Calculated properties

According to LAK, orthorhombic TaW (space group Cmmm) (+1.2% isotropic strain within the (001) plane) has an average volume per atom of 17.8 Å³ per atom.